Calculated properties

zinc-blende GaAs (F-43m), Ga on As's site next to Te on As's site, charge 0, spin 1/2, about Cs symmetry, nucleus: As with 4 Ga at 2.46 to 2.47 Å, 3.99 Å from the atom with the most spin
functional: DD-PBE0 on HSE06 geometries
remark: the isotropic part lacks core polarization
Fermi contact hyperfine constant of ⁷⁵As: 45.9 MHz
⁷⁵As dipolar hyperfine coupling A<sub>dip</sub> (A∥ = A<sub>iso</sub> + 2A_dip): 22.9 MHz